Calculated properties

Crystal & Space group & Case & Theory & Remark & Result & lab value \\
\hline
stannite-type CCdTS & - & pressure: 6 GPa & DFT-PBEsol & - & lowest zone-center optical phonon frequency (negative if imaginary) 44.53 1/cm & - \\
HgGeSb₂ & R3̄m & fixed InGeSb₂ cell & DFT-HSE06 & - & electronic density of states near the Fermi level (within about 0.2 eV) 0.449 states/eV per atom; average Fermi velocity 10.62 10⁵ m/s & - \\
NbSi3CGe3 & Amm2 & - & DFT-HSE06 & - & electronic density of states near the Fermi level (within about 0.2 eV) 0.309 states/eV per atom & - \\
TiO₃ & R3̄m & - & DFT-r2SCAN & doubtful & electronic density of states near the Fermi level (within about 0.4 eV) 0.419 states/eV per atom; maximum site-projected spin moment 0.719 μ_B & - \\
MgHg₂Cl₆ & C2/m & - & r²SCAN+D3(BJ) & without LO-TO splitting & highest optical phonon frequency at Γ 292 1/cm & - \\
CaSnS₂ & P4/mmm & ε_biax = +1.5% in the (001) plane & optB88-vdW & - & computed energy band gap 0.00 eV & - \\
NaNO₂ (sodium nitrite) & C2 & - & DFT-PBEsol & - & ρ 2.141 g cm⁻³; mean nearest-neighbour distance 1.544 Å; lattice constant a 6.291 Å; unit-cell edge length b 4.270 Å; unit-cell edge length c 4.110 Å; conventional unit-cell parameter β 104.2 deg & NaNO2 (orthorhombic, Imm2): density 2.17 g/cm³ (273 K) \\
ordered PbSe₀.₈Te₀.₂ & R3m & - & BEEF-vdW & - & computed energy band gap 0.87 eV & - \\
ordered In₀.₂Al₀.₈As₀.₈Sb₀.₂ & Imm2 & - & DFT-PBEsol & doubtful & static k value 13.1 & - \\
La₂PtTe & R3̄m & - & DFT-PBEsol & - & atomic volume 29.8 Å3/atom & - \\
ScCu₂NiB & P4/mmm & - & SevenNet-0 (machine-learned potential) & without LO-TO splitting & highest optical phonon frequency at Γ 570 1/cm & - \\
LiScRhSb & F-43m & - & mBEEF & - & hole conductivity effective mass (directional harmonic mean) 0.332 m0 & - \\
ScCdNi₄ & F4̄3m & - & DFT-PBEsol & without LO-TO splitting & highest optical phonon frequency at Γ 354 1/cm & - \\
GaAlInB₂N₅ & Cm & - & MACE-MPA-0 (machine-learned potential) & - & atomic volume 9.6 Å3/atom & - \\
TiRhCuGa & F4̄3m & fixed TiRhCuSn cell & revTPSS & - & electronic density of states near the Fermi level (within about 0.2 eV) 0.850 states/eV per atom; average Fermi velocity 2.746 10⁵ m/s; maximum site-projected spin moment 0.000 μ_B & - \\
Y₂Au₃Zn & R3̄m & - & MACE-MPA-0 (machine-learned potential) & - & atomic volume 20.6 Å3/atom & - \\
Mg₃Y₃Zn₂Al & P6̄2m & - & DFT-r2SCAN & - & electronic density of states near the Fermi level (within about 0.2 eV) 0.496 states/eV per atom & - \\
GaAsS₄ & I4̄ & - & DFT (LDA) & doubtful: it relaxed to a cell whose proportions differ from the given one's by over 8% & B_0 28 GPa & - \\
KNa₄CuO₂Se & P4/mmm & uniaxial strain ∥ [001]: -3% & DFT-PBEsol & - & atomic volume 20.2 Å3/atom & - \\
Pd₂AgAl & P4/mmm & - & DFT-HSE06 & - & atomic volume 15.2 Å3/atom & - \\
Na₃TeF & Pm3̄m & uniaxial strain ∥ [111]: +1.2% & DFT-PBEsol & - & static k value 10.8 & - \\
Ta₂Pt & I4/mcm & - & MS-PBEl & - & computed energy band gap 0.00 eV & - \\
Zr2In & P63/mmc & - & DFT-r2SCAN & - & atomic volume 22.4 Å3/atom & - \\
HfSn2S6 & R-3 & at 1 GPa & r²SCAN+D3(BJ) & - & lattice constant a 6.317 Å; unit-cell edge length c 17.46 Å; ρ 5.021 g cm⁻³; mean nearest-neighbour distance 2.559 Å; shortest S–neighbor distance in the first coordination shell 2.559 Å; distance from S to its farthest first-shell neighbor 2.563 Å & - \\